Simulation summary

ordered InP$_{0.5}$As$_{0.5}$ (P$\bar{4}$m2) was studied in GFN1-xTB (tight binding), where its volume equals 27.3 Å³ per atom.
Au$_3$Cd (Pm$\bar{3}$m) was studied in r2SCAN, where its computed band gap equals 0.00 eV.
Co$_2$NiPd (R$\bar{3}$m) (-1% biaxial strain in the (0001) plane) was studied in PBEsol, where its strain normal to the (0001) plane equals 0.679 %.
Within LDA, AgBr$_2$K (P$\bar{3}$m1) (-1.5% biaxial strain in the (0001) plane) is found to have a volume of 26.4 Å³ per atom.
AlLu$_2$N$_4$Y (R3m) was studied in HSE06, where its computed band gap equals 1.21 eV.
Sr2TiNbO6 (P4/mmm) was studied in MACE-MPA-0 (machine-learned potential), where its lowest optical phonon at the zone centre (negative if imaginary) equals 72.76 cm⁻¹.
Within PBE+U, spinel Co$_2$MgO$_4$ is found to have a net magnetic moment of 0.00 μB per atom.
ordered Sn$_{0.1}$Si$_{0.4}$Ge$_{0.5}$ (I$\bar{4}$m2) (-3.6% biaxial strain in the (001) plane) was studied in r2SCAN (remark: without LO-TO splitting), where its highest zone-center phonon frequency equals 424 cm⁻¹.